First-principles data

1. polar orthorhombic (Pca21) ZrO2 with La on 6.25% of the cation sites and compensating vacancies on 1.56% of the O sites, (111) film at -2% biaxial strain, one quasi-random Zr30La2O63 cell, uniform polarization reversal with the polar and spacer layers swapping roles: HSE06 on r²SCAN+rVV10 geometries (remark: not checked against measurements) polarization switching barrier 37.8 meV per formula unit